DFT results

| formula | space group | system | functional | remark | result |
|---|---|---|---|---|---|
| La2Rh4NiPtB2 | I4/mmm | - | PBEsol | without LO-TO splitting | top zone-centre optical mode 627 cm⁻¹ |
| Ba2SrNiO4 | C2/c | - | PBEsol | - | average volume per atom 16.9 Å^3/atom |
| Cr4Zn | I4/m | - | PBEsol | - | elastic stiffness c33 387.2 GPa; elastic stiffness c44 83.50 GPa; isotropic Poisson ratio (VRH) 0.342; longitudinal wave velocity of the polycrystalline aggregate 6.649 km s⁻¹; transverse wave speed cT in a polycrystalline solid 3.261 km s⁻¹; θD from the mean sound velocity 482.1 K |
| L12 TaRh3 | - | +4.5% shear deformation between [110] and [001] | PET-OMat-S (machine-learned potential) | without LO-TO splitting | top zone-centre optical mode 241 cm⁻¹ |
| Zr2CuAl2 | P4/mbm | - | HSE06 | doubtful: it includes the strain energy of another functional's geometry | formation enthalpy -0.42 eV per atom |
| Ca3MgAg2 | P4/mmm | - | PET-OMat-S (machine-learned potential) | - | average volume per atom 27.6 Å^3/atom |
| BeZn2Te3 | P3m1 | - | r²SCAN0 | - | average volume per atom 26.4 Å^3/atom |
| HgZn4Te5 | I-4m2 | +2.4% shear strain between [100] and [001] | HSE06 | without LO-TO splitting | top zone-centre optical mode 195 cm⁻¹ |